Simulation summary

| Compound | System | Theory | Remark | Result |
|---|---|---|---|---|
| atomic O on the Si-terminated hexagonal MoSi2(10-11) surface | oxygen coverage of 1.4 nm⁻², most stable position | rev-vdW-DF2 | this method missed its lab check on pure metals | oxygen chemisorption energy (gas reference: H2O minus H2, exothermic negative) -1.06 eV |
| unpassivated clean InAs(110) surface | reaction InCl(g) → InCl* (adsorption of a growth species), slab model with a 1.57 nm² lateral cell | r2SCAN+rVV10 | not checked against measurements | ΔE_ads (negative when energetically favorable) -1.58 eV |
| atomic S on the Si-terminated IrSi(011) surface | axes b < a < c, 1.3 S atoms/nm², most stable site | r2SCAN+rVV10 on rescaled rev-vdW-DF2 geometries | the same calculation in rev-vdW-DF2 missed its lab check on pure metals | sulfur chemisorption energy (gas reference: H2S minus H2, exothermic negative) -1.27 eV |
| O adatom on the mixed Si/Ti-terminated Ti5Si3(0001) surface | oxygen coverage of 2.1 nm⁻², most stable position | BEEF-vdW on rescaled rev-vdW-DF2 geometries | the same calculation in rev-vdW-DF2 missed its lab check on pure metals | oxygen chemisorption energy (gas reference: H2O minus H2, exothermic negative) -2.98 eV |
| pristine (110) facet of InP | reaction InCl(g) → InCl* (adsorption of a growth species), simulation box cross-sectional area: 1.47 nm2 | rev-vdW-DF2//r2SCAN+rVV10 | not checked against measurements | ΔE_ads, negative for binding -1.42 eV |
| clean GaAs (111)B substrate with the (2×2) surface structure | reaction P2(g) → P2* (adsorption of a growth species), slab model with a 1.66 nm² lateral cell | RPBE//r2SCAN+rVV10 | not checked against measurements; a bond of the slab itself opens | ΔE_ads (negative when energetically favorable) -0.09 eV |
| one N2 molecule on free-standing monolayer 1H-WS2 with two S vacancies, one in each face and as close as they can be | - | HSE06-D3(BJ) on r2SCAN+rVV10 geometries | r2SCAN+rVV10 missed its lab check on the few such cases measured; the molecule can also react with the sheet | E_ads (physisorption, negative = bound) -0.206 eV |
| clean Si(111)-2×2 adatom surface | reaction GaCH3(g) → GaCH3* (adsorption of a growth species), slab model with a 1.54 nm² lateral cell | HSE06-D3(BJ)//r2SCAN+rVV10 | not checked against measurements; includes a rearrangement of the surface | ΔE_ads (negative when energetically favorable) -2.50 eV |
| one Xe atom on free-standing graphene with a six-atom hole (one ring) | - | HSE06-D3(BJ) on r2SCAN+rVV10 geometries | r2SCAN+rVV10 missed its lab check on the few such cases measured | E_ads (physisorption, negative = bound) -0.242 eV |
| one N2 molecule on free-standing monolayer 1H-MoS2 with a vacancy of one Mo and three of its S neighbours (cut from the upper face) | - | r2SCAN+rVV10 | r2SCAN+rVV10 missed its lab check on the few such cases measured; the defect has reconstructed, with an atom moved to another site | upper-side physisorption energy E_ads, negative for binding -0.143 eV |
| atomic C on the TiN(100) surface | carbon coverage of 1.4 nm⁻², most stable position | RPBE on rescaled rev-vdW-DF2 geometries | the same calculation in rev-vdW-DF2 missed its lab check on pure metals; run without spin, though it may be magnetic | energy change for decomposition of gaseous CH4 into adsorbed C and 2 H2(g) (negative if energy is released) 3.70 eV |
| C adatom on the mixed Si/Ti-terminated TiSi(210) surface | axes b < c < a, 1.0 C atoms/nm², most stable site | r2SCAN+rVV10 on rescaled rev-vdW-DF2 geometries | the same calculation in rev-vdW-DF2 missed its lab check on pure metals | energy change for decomposition of gaseous CH4 into adsorbed C and 2 H2(g) (negative if energy is released) 2.46 eV |
| AlN(000-1) with adsorbed H | reaction GaCH3(g) → GaCH3* (adsorption of a growth species), three out of four top-layer atoms carry H, 1.00 nm² simulation cell | ωB97M-V//r2SCAN+rVV10 | not checked against measurements | ΔE_ads (negative when energetically favorable) -1.17 eV |
| adatom of sulfur on the (111)-oriented molybdenum surface | sulfur coverage of 1.9 nm⁻², most stable position | rev-vdW-DF2 | this method missed its lab check on pure metals | sulfur chemisorption energy (gas reference: H2S minus H2, exothermic negative) -2.79 eV |
| lone CO2 molecule on free-standing monolayer h-BN with a 13-atom three-ring hole centred on one B, each of its 9 rim atoms carrying one H | - | rev-vdW-DF2 on r2SCAN+rVV10 geometries | r2SCAN+rVV10 missed its lab check on the few such cases measured | E_ads (physisorption, negative = bound) -0.218 eV |
| clean In-adatom InN(000-1)-(2×2) surface | reaction GaCl(g) → GaCl* (adsorption of a growth species), slab model with a 1.30 nm² lateral cell | rev-vdW-DF2//r2SCAN+rVV10 | not checked against measurements; a bond of the slab itself opens | ΔE_ads (negative when energetically favorable) -2.79 eV |